Calculated properties

Task: estimate the DFT (r2SCAN) result for V substituting for Sc (3-fold site) in Sc4InN3 [P63/mmc] (1 in 24) (remark: doubtful).
Answer: substitution energy 1.80 eV